Q: What does DFT (PBEsol) give for KYHg2Cl8 (Cm, #8)?
A: The volume is 33.3 Å³/atom.

Q: What does mBJ give for MgCdZn4O6 (Cm, #8) (-0.8% uniaxial deformation along [010])?
A: The theoretical smallest direct gap is 2.515 eV.

Q: What does MACE-MPA-0 (machine-learned potential) give for KAsGeO (R3m, #160) (remark: doubtful: it relaxed to a cell whose proportions differ from the given one's by over 8%; without LO-TO splitting)?
A: The top optical phonon is 844 cm-1.

Task: estimate the DFT (PBE) result for VPtSSe3 (Pm) (remark: doubtful).
Answer: density of states within about 0.2 eV of the Fermi level 0.283 states/eV per atom and spin polarisation near the Fermi level 55.88 %

Task: estimate the AM05 result for LaYN2 (P4/mmm, #123).
Answer: volume 16.5 Å³/atom

Task: estimate the DFT (r2SCAN) result for ScNbO4 (Cmc2_1, #36) (remark: doubtful: it includes the strain energy of another functional's geometry).
Answer: energy of formation -3.16 eV/atom

Task: estimate the PET-OMat-S (machine-learned potential) result for Hg5SeTe4 (Imm2) (remark: without LO-TO splitting).
Answer: top optical phonon 146 cm-1

Q: What does DFT (PBE) give for TaVC2 (P4/mmm, #123) (at the lattice parameters of TaNbC2)?
A: The bulk modulus is 206 GPa.

Q: What does DFT (PBE) give for a sheet of IrRuCl6?
A: The work function is 5.89 eV.

Q: What does r2SCAN+rVV10 give for Pb3Si2C3 (P3m1, #156)?
A: The density of states within about 0.2 eV of the Fermi level is 0.181 states/eV per atom.

Q: What does GW (G0W0 from LDA) give for KI (Fm-3m) (at 1.5 GPa)?
A: The theoretical band gap is 6.17 eV.
In experiments on KI (rocksalt, Fm-3m) at ambient pressure, the band gap is 6.0 eV.

Q: What does MACE-MPA-0 (machine-learned potential) give for K2ZnO2 (Immm)?
A: The volume is 18.2 Å³/atom.

Q: What does MACE-MPA-0 (machine-learned potential) give for MgCoO2 (P3m1, #156) (remark: not the ground state; without LO-TO splitting)?
A: The top optical phonon is 523 cm-1.

Q: What does DFT (PBE) give for Fe6Co5Ni (Pmmm, #47) (-0.8% uniaxial deformation along [010])?
A: The density of states within about 0.4 eV of the Fermi level is 0.843 states/eV per atom, the spin polarisation near the Fermi level is -62.05 %, the largest spin moment on one atom is 2.807 μB, the energy relative to the unstrained cell is 0.264 meV/atom and the uniaxial stress, positive in tension is -1.037 GPa.

Q: What does DFT (PBE) give for Zr2CN (R-3m) (on the lattice of Ti2CN)?
A: The density of states within about 0.2 eV of the Fermi level is 0.210 states/eV per atom and the mean Fermi velocity is 9.296 10⁵ m/s.

Q: What does DFT (PBE) give for Pb2SnS4 (Ama2, #40)?
A: The energy of formation is -0.45 eV/atom.

Task: estimate the DFT (PBEsol) result for Sc3BiO6 (R32, #155) (ordered R3 structure with 38% unlike-atom pairs).
Answer: density 5.843 g/cm³, mean distance to the nearest neighbour 2.098 Å, lattice constant a 5.501 Å and lattice constant c 28.62 Å

Task: estimate the DFT (r2SCAN) result for Pd2Au3Ag (C2/m, #12) (ε_biax = -0.5% in the (001) plane).
Answer: longest distance from Au to its first shell of neighbours 2.894 Å and strain normal to the (001) plane 0.531 %

Q: What does DFT (r2SCAN) give for Li6VCr2F18 (P-3m1, #164)?
A: The largest spin moment on one atom is 2.070 μB.

Q: What does revTPSS give for ScGe2SbTe5 (P3m1, #156) (ε_biax = +1% in the (0001) plane)?
A: The theoretical band gap is 0.42 eV.

Task: estimate the rev-vdW-DF2 result for AuCuNiSn (Pmn2_1, #31).
Answer: volume 15.2 Å³/atom

Q: What does DFT (PBE) give for CdZn3Se2Te2 (P-4m2)?
A: The volume is 28.0 Å³/atom.

Q: What does rev-vdW-DF2 give for AgGaCl2Br2 (C2/m)?
A: The density is 4.593 g/cm³, the mean distance to the nearest neighbour is 2.531 Å, the lattice constant a is 11.96 Å, the lattice constant b is 3.674 Å, the lattice constant c is 6.913 Å and the β of the conventional cell is 103.5 °.

Task: estimate the DFT (r2SCAN) result for SnSi3Ge4 (Pmm2, #25) (ε_biax = -4.5% in the (001) plane).
Answer: energy relative to the unstrained cell 46.64 meV/atom and mean in-plane stress, positive in tension -7.386 GPa